{"formula": "C18H13Cl2N3OS", "sg": "P-1", "xc": "r2SCAN+rVV10", "per-atom electron population of the occupied N(2p) states": 3.3, "N 2p-band center vs. VBM (occupied states) [eV]": -5.18, "per-atom electron population of the occupied S(3p) states": 3.8, "S 3p-band center vs. VBM (occupied states) [eV]": -4.45, "per-atom electron population of the occupied Cl(3p) states": 5.1, "Cl 3p-band center vs. VBM (occupied states) [eV]": -3.71}
{"formula": "AlZn5Ag", "sg": "C2/c", "xc": "DFT-r2SCAN", "per-atom electron population of the occupied Ag(4d) states": 9.9, "mean energy of the filled silver 4d states measured from the Fermi level [eV]": -5.54, "per-atom electron population of the occupied Zn(3d) states": 10, "mean energy of the filled zinc 3d states measured from the Fermi level [eV]": -8.08, "per-atom electron population of the occupied Al(3p) states": 3.3, "mean energy of the filled aluminum 3p states measured from the Fermi level [eV]": -3.87}
{"formula": "Mn3Ba2Sb2O2", "sg": "I4/mmm", "xc": "DFT-r2SCAN", "per-atom electron population of the occupied Ba(5p) states": 5.9, "mean energy of the filled barium 5p states measured from the Fermi level [eV]": -13.80, "per-atom electron population of the occupied Mn(3d) states": 5.4, "mean energy of the filled manganese 3d states measured from the Fermi level [eV]": -4.04, "per-atom electron population of the occupied Sb(5s) states": 1.7, "mean energy of the filled antimony 5s states measured from the Fermi level [eV]": -10.16}
{"formula": "Sn2AgCuSr", "sg": "I-4m2", "xc": "DFT-r2SCAN", "per-atom electron population of the occupied Cu(3d) states": 9.8, "mean energy of the filled copper 3d states measured from the Fermi level [eV]": -2.88, "per-atom electron population of the occupied Ag(4d) states": 9.8, "mean energy of the filled silver 4d states measured from the Fermi level [eV]": -5.31, "per-atom electron population of the occupied Sn(5s) states": 1.6, "mean energy of the filled tin 5s states measured from the Fermi level [eV]": -7.50}
{"formula": "Zr6Rb4BCl18", "sg": "C2/m", "xc": "r2SCAN+rVV10", "per-atom electron population of the occupied Rb(4p) states": 6.0, "Rb 4p-band center vs. VBM (occupied states) [eV]": -10.87, "per-atom electron population of the occupied Zr(4d) states": 2.7, "per-atom electron population of the occupied B(2p) states": 2.6, "B 2p-band center vs. VBM (occupied states) [eV]": -2.08, "per-atom electron population of the occupied Cl(3p) states": 5.5}
{"formula": "NiMgPbF6", "sg": "P-31c", "xc": "r2SCAN+U", "per-atom electron population of the occupied Pb(6s) states": 1.9, "Pb 6s-band center vs. VBM (occupied states) [eV]": -4.45, "per-atom electron population of the occupied Pb(6p) states": 0.6, "Pb 6p-band center vs. VBM (occupied states) [eV]": -3.76, "per-atom electron population of the occupied Ni(3d) states": 8.1, "Ni 3d-band center vs. VBM (occupied states) [eV]": -1.83}
{"formula": "SnThRb2Te4", "sg": "P2/m", "xc": "r2SCAN+rVV10", "per-atom electron population of the occupied Rb(4p) states": 6.0, "Rb 4p-band center vs. VBM (occupied states) [eV]": -11.50, "per-atom electron population of the occupied Th(6d) states": 2.4, "per-atom electron population of the occupied Th(5f) states": 0.6, "Th 5f-band center vs. VBM (occupied states) [eV]": -1.38, "per-atom electron population of the occupied Sn(5s) states": 1.9}
{"formula": "CaLaNi10", "sg": "Pmmm", "xc": "DFT-r2SCAN", "per-atom electron population of the occupied La(5d) states": 2.6, "mean energy of the filled lanthanum 5d states measured from the Fermi level [eV]": -2.92, "per-atom electron population of the occupied La(4f) states": 0.3, "mean energy of the filled lanthanum 4f states measured from the Fermi level [eV]": -1.83, "per-atom electron population of the occupied Ni(3d) states": 8.9, "mean energy of the filled nickel 3d states measured from the Fermi level [eV]": -1.88}
{"formula": "V2NbSi", "sg": "Cmcm", "xc": "DFT-r2SCAN", "per-atom electron population of the occupied Nb(4d) states": 4.4, "mean energy of the filled niobium 4d states measured from the Fermi level [eV]": -2.03, "per-atom electron population of the occupied V(3d) states": 3.9, "mean energy of the filled vanadium 3d states measured from the Fermi level [eV]": -1.54, "per-atom electron population of the occupied Si(3p) states": 3.0, "mean energy of the filled silicon 3p states measured from the Fermi level [eV]": -3.45}
{"formula": "Rb5I3Br2", "sg": "C2/m", "xc": "r2SCAN+rVV10", "per-atom electron population of the occupied Rb(4p) states": 6.0, "Rb 4p-band center vs. VBM (occupied states) [eV]": -9.36, "per-atom electron population of the occupied I(5p) states": 5.7, "I 5p-band center vs. VBM (occupied states) [eV]": -0.44, "per-atom electron population of the occupied Br(4p) states": 5.8, "Br 4p-band center vs. VBM (occupied states) [eV]": -0.98}
{"formula": "UKRb2S4", "sg": "P2/m", "xc": "r2SCAN+rVV10", "per-atom electron population of the occupied Rb(4p) states": 6.0, "Rb 4p-band center vs. VBM (occupied states) [eV]": -10.65, "per-atom electron population of the occupied K(3p) states": 6.0, "K 3p-band center vs. VBM (occupied states) [eV]": -12.57, "per-atom electron population of the occupied U(6d) states": 2.6, "per-atom electron population of the occupied U(5f) states": 2.8}
{"formula": "ZnPtCa", "sg": "P-62m", "xc": "DFT-r2SCAN", "per-atom electron population of the occupied Pt(5d) states": 9.5, "mean energy of the filled platinum 5d states measured from the Fermi level [eV]": -3.13, "per-atom electron population of the occupied Zn(3d) states": 10, "mean energy of the filled zinc 3d states measured from the Fermi level [eV]": -7.27}